Calculated properties

V substituting for Si (site 1 of 2) in two-layer pseudowollastonite (CaSiO3) (space group C2/c) (1 in 6) was studied in r²SCAN+rVV10, where its M_tot per cell equals 1 Bohr magnetons and its largest single-site spin moment (m_max) equals 0.771 Bohr magnetons.
Within r2SCAN meta-GGA, a (001) film of TiGe (about 9 Å thick, with Hf for the outermost Ti) is found to have a computed bandgap of 0.00 eV.
Within r2SCAN meta-GGA, the (100) surface of TiCoPtGa (space group I-4m2) (5.8 Å film) is found to have a near-Fermi-level density of states (DOS, window half-width ≈ 0.2 eV) of 0.890 states/eV per atom.
Within HSE06 hybrid DFT, a slab model of the (101) surface of thorium germanide (Th2Ge) (about 12 Å thick, with Ga for the outermost Ge) is found to have a computed bandgap of 0.00 eV.
A neutral Sr interstitial in SrRhAs (space group P63/mmc) (24-atom cell, from the pure elements) was studied in HSE06 hybrid DFT (remark: doubtful: it includes the strain energy of another functional's geometry), where its formation enthalpy equals 2.41 eV.
The (100) face of cobalt aluminum germanide (CoAlGe) (space group P4/nmm) (5.8 Å film) was studied in optB86b-vdW, where its net magnetization equals 0.08 μB/atom.
Within GGA-PBEsol, Zr4Co3RuSi4 (space group P-1) (remark: doubtful: it relaxed to a cell whose proportions differ from the given one's by over 8%) is found to have a K0 of 191 GPa.
Within DFT-LDA, the (101) face of scandium iron aluminum germanide (Sc2FeAl4Ge2) (space group I4/mmm) (7.8 Å film) is found to have a computed bandgap of 0.00 eV.